r2SCAN predicts that Sr3Fe2AlO8 in Pmmm has a net spin moment of 0.00 μB per atom.

r²SCAN+rVV10 gives Sr(ClO2)2 in Ccce a net spin moment of 0.00 μB per atom.

r²SCANh gives Li2MgO2 in Fdd2 a net spin moment of 0.00 μB per atom.

r2SCAN gives Hg9Te7 in P3m1 a net spin moment of 0.00 μB per atom.

r2SCAN predicts that LuRhGe2 in Pnma has a net spin moment of 0.00 μB per atom.

r2SCAN gives Pa2As3 in P4/nmm a net spin moment of 0.00 μB per atom.

PBE predicts that AgAlS2 in P3m1 has a net spin moment of 0.00 μB per atom.

r²SCAN+U predicts that Ni2MnCl6 in P-31m (remark: the magnetic order is undecided) has a net spin moment of 0.00 μB per atom.